Calculated properties

When adsorbed SiHF on the Mo–Si-terminated t-MoSi₂(110) surface (t = tetragonal) is calculated with rev-vdW-DF2, the net Bader charge of the adsorbate is -0.45 e, the work function change upon adsorption at one adsorbate per 1.25 nm² is 0.30 eV and the harmonic ν_max of the adsorbate is 1512 cm-1.
When CH3CH2C adsorbed on Al-terminated γ-TiAl(110) is calculated with rev-vdW-DF2, the net Bader charge of the adsorbate is -1.80 e, the work function change upon adsorption at one adsorbate per 1.37 nm² is -0.24 eV and the harmonic ν_max of the adsorbate is 3005 cm-1.
When MoOCl4 adsorbed on amorphous SiO2 with 4.1 OH per nm² (coverage 0.69 per nm², intact) is calculated with r2SCAN+rVV10 (remark: one small patch, and a learned potential made the glass; the surface is metastable, as it has a lower form), the net Bader charge of the adsorbate is -0.02 e and the vacuum energy level shift on adsorption is 0.29 eV.
When Mn(MeCp)(CO)3 adsorbed on hydroxylated α-Al2O3(0001), with 15.3 bridging OH per nm² (intact molecule, surface coverage 0.73 nm^-2) is calculated with r2SCAN+rVV10, the net Bader charge of the adsorbate is -0.01 e and the vacuum energy level shift on adsorption is 0.14 eV.
When ethanol adsorbed on clean Ti(0001) (intact molecule, surface coverage 0.84 nm^-2) is calculated with r2SCAN+rVV10 (remark: the slab's magnetism is unchecked; the slab's magnetism is probably much exaggerated; at best metastable, as a reacted form is lower in r2SCAN+rVV10; some Bader basins are ill defined), the net Bader charge of the adsorbate is -0.13 e.
When HBr adsorbed on TiN(111) with O occupying all sites of the next N layer (intact molecule, surface coverage 1.08 nm^-2) is calculated with r2SCAN+rVV10 (remark: an idealized termination), the net Bader charge of the adsorbate is 0.00 e and the adsorption-induced work function change is 0.37 eV.
We ran rev-vdW-DF2 on CF₃ on CO-precovered Rh(111) (4.0 CO/nm²) (supercell area of 1.01 nm²) and found that its net Bader charge of the adsorbate is -0.29 e, its work function change upon adsorption, ΔΦ is 0.18 eV and its harmonic ν_max of the adsorbate is 978 cm-1.
We ran r2SCAN+rVV10 on CO₂ on AlN(0001) terminated by a 3:1 mix of NH₂ and NH₃ on the top Al atoms (intact molecule, surface coverage 1.00 nm^-2) (remark: the slab has an unscreened polarization field; at best metastable, as a reacted form is lower in r2SCAN+rVV10) and found that its net Bader charge of the adsorbate is -0.02 e and its vacuum energy level shift on adsorption is 0.04 eV.
When Ru(PF₃) adsorbed on the Al-terminated RuAl(100) surface is calculated with rev-vdW-DF2, the net Bader charge of the adsorbate is -1.96 e, the work function change upon adsorption at one adsorbate per 1.07 nm² is 1.45 eV and the harmonic ν_max of the adsorbate is 797 cm-1.
We ran rev-vdW-DF2 on CCHCHCC adsorbed on Ir(211) and found that its net Bader charge of the adsorbate is -0.82 e, its work function change upon adsorption at one adsorbate per 1.09 nm² is -0.60 eV and its harmonic ν_max of the adsorbate is 3108 cm-1.
When RuF on SiF-precovered Ru(0001) (7.9 SiF/nm²) (supercell area of 1.02 nm²) is calculated with rev-vdW-DF2 (remark: the layer rearranges into a lower form than its reference; the search may have missed a lower arrangement of the layer), the net Bader charge of the adsorbate is -0.68 e, the work function change upon adsorption, ΔΦ is 0.31 eV and the harmonic ν_max of the adsorbate is 589 cm-1.
When Ti(CH3NCH2) adsorbed on Si/Ti-terminated Ti5Si3(0001) is calculated with rev-vdW-DF2, the net Bader charge of the adsorbate is 0.03 e, the work function change upon adsorption at one adsorbate per 1.44 nm² is -0.59 eV and the harmonic ν_max of the adsorbate is 2958 cm-1.
When Cu(111) with adsorbed CHCHCHCHCHCC is calculated with rev-vdW-DF2, the net Bader charge of the adsorbate is -0.98 e, the work function change upon adsorption at one adsorbate per 0.9 nm² is -0.74 eV and the harmonic ν_max of the adsorbate is 3059 cm-1.
We ran r2SCAN+rVV10 on BuSH adsorbed on bare Cu2O(111) (intact molecule, surface coverage 0.81 nm^-2) and found that its net Bader charge of the adsorbate is 0.14 e and its vacuum energy level shift on adsorption is -0.83 eV.
We ran rev-vdW-DF2 on CH₂CN(CH₂)CH₂ adsorbed on the Si-terminated NiSi₂(111) surface and found that its net Bader charge of the adsorbate is -1.46 e, its work function change upon adsorption at one adsorbate per 1.15 nm² is -0.64 eV and its harmonic ν_max of the adsorbate is 3116 cm-1.
We ran r2SCAN+rVV10 on SiMe3(OH) adsorbed on hydroxylated monoclinic ZrO2(-111), with 4.5 bridging OH per nm² (coverage 0.75 per nm², intact) (remark: at best metastable, as a reacted form is lower in r2SCAN+rVV10; a bond of the surface opens) and found that its net Bader charge of the adsorbate is 0.00 e and its vacuum energy level shift on adsorption is -0.20 eV.
We ran rev-vdW-DF2 on H-precovered Mo(110) (8.0 H per nm²) with adsorbed H₂ (supercell area of 1.12 nm²) (remark: it may split as it lands) and found that its net Bader charge of the adsorbate is -0.15 e, its work function change upon adsorption, ΔΦ is -0.08 eV and its harmonic ν_max of the adsorbate is 2574 cm-1.
We ran r2SCAN+rVV10 on SiF₄ on the rutile SnO₂ (110) surface, bare (intact molecule, surface coverage 0.78 nm^-2) (remark: at best metastable, as a reacted form is lower in r2SCAN+rVV10) and found that its net Bader charge of the adsorbate is -0.02 e and its vacuum energy level shift on adsorption is 0.72 eV.
When Co(cyclo[C(CHCH3)CHCHCHCH]) adsorbed on Al/Co-terminated CoAl(110) is calculated with rev-vdW-DF2 (remark: the program warned about an electronic state), the net Bader charge of the adsorbate is -1.10 e, the work function change upon adsorption at one adsorbate per 0.91 nm² is -1.08 eV and the harmonic ν_max of the adsorbate is 3056 cm-1.
We ran r2SCAN+rVV10 on SiH3(NMe2) adsorbed on a free monolayer of WS2 (intact molecule, surface coverage 0.72 nm^-2) and found that its net Bader charge of the adsorbate is 0.02 e and its vacuum energy level shift on adsorption is -0.15 eV.
We ran rev-vdW-DF2 on Pt(111) with adsorbed CHNH and found that its net Bader charge of the adsorbate is 0.00 e, its work function change upon adsorption at one adsorbate per 1.29 nm² is -0.79 eV and its harmonic ν_max of the adsorbate is 3395 cm-1.
When NF₃ on the clean bixbyite In₂O₃(111) surface (intact molecule, surface coverage 0.56 nm^-2) is calculated with r2SCAN+rVV10 (remark: at best metastable, as a reacted form is lower in r2SCAN+rVV10), the net Bader charge of the adsorbate is -0.01 e and the vacuum energy level shift on adsorption is -0.16 eV.
We ran r2SCAN+rVV10 on H2O adsorbed on graphite(0001) (intact molecule, surface coverage 0.77 nm^-2) and found that its net Bader charge of the adsorbate is -0.01 e and its adsorption-induced work function change is -0.03 eV.
We ran rev-vdW-DF2 on Sc(cyclo[CCHCHCHCH]) adsorbed on Al/Sc-terminated Al3Sc(111) and found that its net Bader charge of the adsorbate is -0.14 e, its work function change upon adsorption at one adsorbate per 1.16 nm² is -0.85 eV and its harmonic ν_max of the adsorbate is 3127 cm-1.